Task: estimate the PBEsol result for the (001) surface plane of Al4Li9 (C2/m, #12) (5.2 Å film).
Answer: density of states within about 0.2 eV of the Fermi level 0.335 states/eV per atom